Simulation summary

crystal  system  theory  remark  result
standard-density a-SiO$_2$ network prepared by the bond-switch technique  reaction Si-O + NH3 → Si-NH2 + H-O of one molecule with one Si-O bond, attack on the Si of an SiO4 unit at one 1.63 Å bond chosen for a low saddle point, leaving O shared by 2 Si with a bridging angle of 133°  PBE0-D3(BJ) on r²SCAN+rVV10 geometries  the glass is a bond-switching model  calculated gap of the cell at Γ (before the molecule comes) 8.31 eV; calculated gap of the cell at Γ (with the molecule beside it, before it reacts) 7.87 eV; calculated gap of the cell at Γ (at the transition state) 7.17 eV; calculated gap of the cell at Γ (in the product) 7.01 eV
hydrogenated amorphous SiC with 42 atomic percent hydrogen (simulated as Si$_{40}$C$_{44}$H$_{60}$)  reaction Si-H + H2O → Si-OH + H2 of one molecule with one Si-H bond, cleavage of one 1.49 Å bond chosen for a low-lying product, between an attacked Si bonded to 1 H and 3 C and a leaving H bonded to 1 Si  PBE0-D3(BJ) on r²SCAN+rVV10 geometries  the glass is a bond-switching model  calculated gap of the cell at Γ (before the molecule comes) 4.32 eV; calculated gap of the cell at Γ (with the molecule beside it, before it reacts) 4.32 eV; calculated gap of the cell at Γ (at the transition state) 4.28 eV; calculated gap of the cell at Γ (in the product) 4.33 eV
amorphous Si$_{36}$N$_{22}$C$_{28}$H$_{54}$ (SiCN:H, [H] = 39 at.%)  reaction Si-CH3 + HCl → Si-Cl + CH4 of one molecule with one Si-CH3 bond, at a representative 1.87 Å Si–C bond, with the attacked Si coordinated by 4 C, and the leaving C by 3 H and 1 Si at 111°, 111° and 112° to that bond  PBE0-D3(BJ) on r²SCAN+rVV10 geometries  the glass is a bond-switching model  calculated gap of the cell at Γ (before the molecule comes) 5.46 eV; calculated gap of the cell at Γ (with the molecule beside it, before it reacts) 5.51 eV; calculated gap of the cell at Γ (in the product) 5.55 eV
glassy HfO$_2$  reaction Hf-O + HBr → Hf-Br + H-O of one molecule with one Hf-O bond, at one 2.08 Å bond selected for low product energy, attacked Hf coordinated by 6 O, leaving O by 3 Hf, Hf–O–Hf angles of 111° and 139° to the breaking bond  PBE0-D3(BJ) on r²SCAN+rVV10 geometries  a learned potential made the glass  calculated gap of the cell at Γ (before the molecule comes) 6.44 eV
organosilica glass (SiCOH) with Si:CH3 = 3:2 (model composition Si$_{27}$C$_{18}$O$_{45}$H$_{54}$)  reaction Si-O + H2O → Si-OH + H-O of one molecule with one Si-O bond, attack on the Si of an SiO4 unit at one 1.63 Å bond chosen for a low saddle point, leaving O shared by 2 Si with a bridging angle of 126°  PBE0-D3(BJ) on r²SCAN+rVV10 geometries  the glass is a bond-switching model  calculated gap of the cell at Γ (before the molecule comes) 7.88 eV; calculated gap of the cell at Γ (with the molecule beside it, before it reacts) 7.76 eV; calculated gap of the cell at Γ (at the transition state) 7.93 eV; calculated gap of the cell at Γ (in the product) 7.86 eV
amorphous SiOCN with 11% H (modelled as Si40O40N18C10H14)  reaction Si-C + H2O → Si-OH + H-C of one molecule with one Si-C bond, at one 1.88 Å bond picked as typical, with the attacked Si bonded to 2 O, 1 N and 1 C, and the leaving C to 4 Si at angles of 105°, 111° and 122° to the bond  PBE0-D3(BJ) on r²SCAN+rVV10 geometries  the glass is a bond-switching model  calculated gap of the cell at Γ (before the molecule comes) 6.67 eV; calculated gap of the cell at Γ (with the molecule beside it, before it reacts) 6.68 eV; calculated gap of the cell at Γ (at the transition state) 6.45 eV; calculated gap of the cell at Γ (in the product) 6.56 eV